| Formula | Symmetry | Theory | Single-crystal elastic constant C46 [GPa] |
|---|---|---|---|
| monoclinic Ba2SrGe12O27 | C2, monoclinic | DFT-r2SCAN | 6.3 |